Calculated properties

Within PBEsol, tetragonal EuFSbZn (No. 129) (remark: without LO-TO splitting) is found to have an ω_max(Γ) of 245 cm-1.

Within PBEsol, tetragonal Co2Ga2Sr (No. 139) (remark: without LO-TO splitting) is found to have an ω_max(Γ) of 287 cm-1.

tetragonal Co2MoNi (No. 119) was studied in PET-OMat-S (machine-learned potential) (remark: without LO-TO splitting), where its ω_max(Γ) equals 249 cm-1.

Within Stillinger-Weber (force field), monoclinic HgSeTe4Zn4 (No. 8) (remark: without LO-TO splitting) is found to have an ω_max(Γ) of 304 cm-1.

Within PBEsol, monoclinic AgCr2S4 (No. 12) (remark: without LO-TO splitting) is found to have an ω_max(Γ) of 342 cm-1.

orthorhombic BeTe2Zn (No. 26) was studied in PBEsol (remark: without LO-TO splitting), where its ω_max(Γ) equals 474 cm-1.

tetragonal F2HTl (No. 140) was studied in PBEsol (remark: without LO-TO splitting), where its ω_max(Γ) equals 1481 cm-1.

monoclinic O6Si2Zr (No. 15) was studied in rigid-ion Morse (force field) (remark: without LO-TO splitting), where its ω_max(Γ) equals 1032 cm-1.

trigonal AlN2Ta (No. 156) was studied in r2SCAN (remark: without LO-TO splitting), where its ω_max(Γ) equals 727 cm-1.

tetragonal CuTi2W (No. 123) was studied in PET-OMAD-S (machine-learned potential) (remark: without LO-TO splitting), where its ω_max(Γ) equals 286 cm-1.

rhombohedral Ba2NiRh (No. 160) was studied in PBEsol (remark: without LO-TO splitting), where its ω_max(Γ) equals 231 cm-1.

orthorhombic BrTeY (No. 59) was studied in MACE-MPA-0+D3(BJ) (machine-learned potential) (remark: without LO-TO splitting), where its ω_max(Γ) equals 190 cm-1.

orthorhombic AlHf2Nb (No. 63) was studied in PBEsol (remark: without LO-TO splitting), where its ω_max(Γ) equals 304 cm-1.

Within MEAM (force field), hexagonal Pd3V (No. 194) (remark: without LO-TO splitting) is found to have an ω_max(Γ) of 258 cm-1.

Within PET-MAD-S 1.6 (machine-learned potential), SrCa4Mg (P4/mmm) (remark: without LO-TO splitting) is found to have an ω_max(Γ) of 184 cm-1.

orthorhombic Al3Au2Hf2IrZr (No. 38) was studied in PBEsol (remark: without LO-TO splitting), where its ω_max(Γ) equals 369 cm-1.

orthorhombic Fe2Pt3 (No. 43) was studied in MEAM (force field) (remark: without LO-TO splitting), where its ω_max(Γ) equals 268 cm-1.

Within SevenNet-0 (machine-learned potential), CoAuSn4 (R-3m) (remark: without LO-TO splitting) is found to have an ω_max(Γ) of 146 cm-1.

Within PBEsol, hexagonal C2GaSeTi4 (No. 187) (remark: without LO-TO splitting) is found to have an ω_max(Γ) of 635 cm-1.

Within PBEsol, rhombohedral In2Ti3 (No. 166) (remark: without LO-TO splitting) is found to have an ω_max(Γ) of 235 cm-1.

hexagonal La2P2PtRh (No. 187) was studied in SevenNet-l3i5 (machine-learned potential) (remark: without LO-TO splitting), where its ω_max(Γ) equals 263 cm-1.

tetragonal AlCo2NiPt2 (No. 99) was studied in PET-OMat-S (machine-learned potential) (remark: without LO-TO splitting), where its ω_max(Γ) equals 319 cm-1.

rhombohedral Cd4S3SnTe2 (No. 160) was studied in PBEsol (remark: without LO-TO splitting), where its ω_max(Γ) equals 228 cm-1.

rhombohedral Co2Ni2Pd (No. 166) was studied in EAM (force field) (remark: without LO-TO splitting), where its ω_max(Γ) equals 296 cm-1.